First-principles data

Task: estimate the DFT-r2SCAN result for C_O + H near the interface of amorphous HfO2 on amorphous InGaZnO4 (0.9 Å from interface 1 on the amorphous InGaZnO4 side) (remark: one site in one model; includes a wider rearrangement of the stack; its depth differs with its charge; an unsure charge correction; not checked against measurements).
Answer: binding energy (positive if bound) relative to interstitial H 5.8 Å into the amorphous InGaZnO4 (Fermi level at mid-gap of amorphous InGaZnO4) -0.48 eV